First-principles data

| compound | space group | system | method | remark | result |
|---|---|---|---|---|---|
| Mo | Im-3m, #229 | C–vacancy complex, C neighboring 5 Mo, incl. vacancy formation, μ_C from CH₄ with H₂ as product | RPBE on rescaled r2SCAN geometries | not checked against measurements | solution energy E_sol excluding zero-point energy 3.98 eV; dissolution energy with r2SCAN zero-point correction 3.43 eV |
| TiSi | Pnma | interstitial H, most stable site, H next to 4 Ti and 4 Si, H taken from H2 gas | r2SCAN+rVV10 on rescaled r2SCAN geometries | not checked against measurements | solution energy E_sol excluding zero-point energy 0.18 eV; dissolution energy with r2SCAN zero-point correction 0.21 eV |
| vitreous InGaZnO₄ | - | one H2 molecule, most favorable site in one cell, center to nearest glass atom 2.06 Å before insertion, shortest contact after insertion 2.04 Å for H–O | PBE0-D3(BJ) on r2SCAN+rVV10 geometries | not checked against measurements; a learned potential made the glass; for the intact gas, which may also react with the glass | incorporation energy relative to the isolated gas species (negative if bound) 0.16 eV |
| W | Im-3m, #229 | H–vacancy complex, H adjacent to 5 W, relative to the vacancy-free host and H₂ gas | r²SCAN | not checked against measurements; it has a very soft mode at the vacancy, so its vibrations are rough | dissolution energy including zero-point vibrational energy 3.21 eV |
| MoSi₂ | I4/mmm, #139 | Ag dopant on a Si site (Ag_Si), chemical potentials bounded by the elemental phases or spontaneous vacancy formation, competing compounds not considered | r²SCAN | not checked against measurements; may not be converged with the cell's size | solution energy of Ag under Mo-rich conditions, relative to bulk Ag 2.30 eV; solution energy of Ag under Si-rich conditions, relative to bulk Ag 3.01 eV |
| TiSi₂ | Fddd, #70 | bound F–vacancy pair, with the vacancy on the Ti site,, F coordinated by 1 Si and 1 Ti, vacancy formation energy included, F from HF releasing H₂, removed Ti referenced to elemental Ti | r²SCAN | not checked against measurements | solution energy E_sol excluding zero-point energy 5.02 eV; dissolution energy including zero-point vibrational energy 4.96 eV |
| one Sn atom dissolved in the fluorosilicate dielectric (SiOF) with 7% F | - | defect charge 0, energetically preferred site of each cell, arithmetic mean over cells | r2SCAN+rVV10 on r2SCAN geometries | not checked against measurements; the glass is a bond-switching model | insertion energy relative to bulk Sn 2.54 eV; incorporation energy relative to an isolated Sn atom -0.84 eV |
| interstitial Ti in amorphous Ta₃₆Si₁₄N₅₀ | - | seeded in the largest open-volume sites and relaxed, site-averaged | PBEsol on r2SCAN geometries | not checked against measurements; a learned potential made the glass; the glass settled further at some sites | insertion energy relative to bulk Ti -1.92 eV |
| interstitial Rh in amorphous Mo₂C | - | seeded in the largest open-volume sites and relaxed, site-averaged | r²SCAN | not checked against measurements; a learned potential made the glass | insertion energy relative to bulk Rh 0.73 eV |
| amorphous carbon-doped silicon oxide (SiCOH) with a methyl/Si molar ratio of two thirds (represented by Si₂₇C₁₈O₄₅H₅₄) | - | one NH3 molecule, energetically preferred site in one glass model, centered 1.19 Å from the nearest atom of the unperturbed network, closest approach H–H at 2.44 Å | r2SCAN on r2SCAN+rVV10 geometries | not checked against measurements; the glass is a bond-switching model | incorporation energy relative to the isolated gas species (negative if bound) -0.21 eV |
| Cu | Fm-3m, #225 | P–vacancy complex, P neighboring 12 Cu, incl. vacancy formation, μ_P from PH₃ with H₂ as product | PBEsol on rescaled r2SCAN geometries | not checked against measurements | solution energy E_sol excluding zero-point energy -0.10 eV; dissolution energy with r2SCAN zero-point correction -0.30 eV |
| one Li interstitial in carbon-doped oxide (SiCOH) with a methyl-to-Si ratio of 1/3 | - | charge +1, Fermi level at the gap centre, ⟨lowest-energy site⟩ averaged over the simulation cells | r²SCAN | not checked against measurements; the glass is a bond-switching model | insertion energy relative to bulk Li -1.47 eV; incorporation energy relative to an isolated Li atom -3.04 eV |
| interstitial Mo in amorphous TiO₂ | - | charge +6, Fermi level at the gap centre, ⟨lowest-energy site⟩ averaged over the simulation cells | HSE06 on r2SCAN geometries | not checked against measurements; a learned potential made the glass | incorporation energy relative to an isolated Mo atom -10.75 eV |
| IrSi | Pnma | interstitial H, most stable site, H taken from H2 gas | r2SCAN+rVV10 on rescaled r2SCAN geometries | not checked against measurements | solution energy E_sol excluding zero-point energy 0.59 eV; dissolution energy with r2SCAN zero-point correction 0.60 eV |
| interstitial Cu in amorphous Na₂Si₂O₅ | - | charge -1, Fermi level at the gap centre, ⟨lowest-energy site⟩ averaged over the simulation cells | HSE06 on r2SCAN geometries | not checked against measurements; a learned potential made the glass | incorporation energy relative to an isolated Cu atom 0.75 eV |
| amorphous hydrogenated carbon (a-C:H) containing 36 at.% hydrogen (C₉₆H₅₄ model) | - | one Xe atom, most favorable site in one cell, center to nearest glass atom 2.36 Å before insertion, shortest contact after insertion 2.67 Å for Xe–H | r2SCAN+rVV10 | not checked against measurements; the glass is a bond-switching model | incorporation energy relative to the isolated gas species (negative if bound) 0.51 eV; zero-point energy correction to the solution energy 0.02 eV |